compound & symmetry & case & method & remark & near-Fermi-level density of states (DOS, window half-width ≈ 0.4 eV) [states/eV per atom] \\
\hline
ZrWMo$_2$S$_8$ & Pmm2, orthorhombic & +1% [100] uniaxial strain & optB88-vdW & doubtful: the average over energy may be far from the value at the Fermi level itself, and can even change the other way & 0.309 \\